Calculations on Sn2Si7C (R3m) (+0.75% biaxial strain in the (0001) plane) with MACE-MPA-0 (machine-learned potential) yield a volume per atom of 21.3 Å³/atom. With DFT-r2SCAN, we obtain for Nb6Pt3CuNi2 (C2/m) (at 5 GPa) a volume per atom of 14.9 Å³/atom. With MACE-MPA-0+D3(BJ) (machine-learned potential), we obtain for Mg2AsPS6 (R3) a volume per atom of 21.0 Å³/atom. Calculations on SrCuTeF (P4/nmm) (-1.2% uniaxial strain along [100]) with DFT-PBEsol yield a volume per atom of 19.9 Å³/atom.